First-principles data

Task: estimate the DFT (PBEsol) result for the (11-20) surface of CaNbO3 (R3c) (11.1 Å film).
Answer: surface energy σ 1.30 J m⁻²